Simulation summary

DFT-HSE06 run on InAuHf in P-6m2, substitutional germanium impurity at the indium site, 1 out of 12 (remark: doubtful: it includes the strain energy of another functional's geometry) finished: energy of substitution = -0.28 eV
DFT-r2SCAN run on wurtzite-stannite SnHgAg2Se4, substitutional bismuth impurity at the silver site, 1 out of 8 (remark: doubtful) finished: energy of substitution = 0.86 eV
PET-OMat-S+D3(BJ) (machine-learned potential) run on SiSe2 in P21/c, Ir substituting for Si (site 2 of 2), 1 in 8 finished: energy of substitution = 2.67 eV
DFT-PBEsol run on ferroelectric NbLiO3 in R3c, substitutional selenium impurity at the oxygen site, 1 out of 24 (remark: doubtful: the cell isn't fully relaxed) finished: energy of substitution = 5.18 eV
DFT (LDA) run on GaInAsSb in P-4m2, substitutional tin impurity at the arsenic site (next to 4 Ga), 1 out of 8 (remark: doubtful: it includes the strain energy of another functional's geometry) finished: energy of substitution = 0.71 eV
SevenNet-l3i5 (machine-learned potential) run on GaNb2C MAX phase in P63/mmc, substitutional magnesium impurity at the gallium site, 1 out of 8 finished: energy of substitution = 1.10 eV
PET-OMat-S (machine-learned potential) run on B11 AuTi, substitutional cobalt impurity at the titanium site, 1 out of 16 finished: energy of substitution = 1.42 eV
DFT-HSE06 run on matlockite-type EuOCl, substitutional nitrogen impurity at the oxygen site, 1 out of 8 finished: energy of substitution = 5.74 eV
r2SCAN+rVV10 run on CuLaCaSe2Te in Cmcm, substitutional arsenic impurity at the tellurium site, 1 out of 6 finished: energy of substitution = 1.35 eV
DFT-HSE06 run on VFeO4 in Pnc2, substitutional titanium impurity at the iron site, 1 out of 4 (remark: not the ground state; doubtful: it includes the strain energy of another functional's geometry) finished: energy of substitution = -4.34 eV
DFT-HSE06 run on C15 Cr2Ti, substitutional silicon impurity at the titanium site, 1 out of 8 finished: energy of substitution = -0.02 eV
optPBE-vdW run on InGa2AlP4 in I-4, Zn substituting for Al, 1 in 5 (remark: doubtful: it includes the strain energy of another functional's geometry) finished: energy of substitution = 1.54 eV
DFT-HSE06 run on Hg2CdSSe2 in Cm, substitutional arsenic impurity at the sulfur site, 1 out of 6 finished: energy of substitution = 2.01 eV
r2SCAN+rVV10 run on Zn3NiZr in P-1, substitutional cadmium impurity at the zinc site (6-fold site), 1 out of 18 (remark: doubtful: it includes the strain energy of another functional's geometry) finished: energy of substitution = 0.48 eV
DFT-r2SCAN run on half-Heusler TiPtGe in F-43m, Na substituting for Pt, 1 in 8 finished: energy of substitution = 6.82 eV
optB88-vdW run on rock-salt ZrC in Fm-3m, substitutional rhodium impurity at the zirconium site, 1 out of 16 (remark: doubtful: it includes the strain energy of another functional's geometry) finished: energy of substitution = 4.43 eV